Computed values

## (-141) GeHg10S8Se4Tc surface (P1)
r2SCAN+rVV10 results
surface energy γ: 0.30 J/m2